Calculated properties

YFeAl4 (Pmma) / r2SCAN / magnetization M: 0.00 μB per atom